Formula & Symmetry & Method & Magnetization M [μ_B/atom] \\
\hline
AuCuMn & I4mm & r²SCAN & 1.36 \\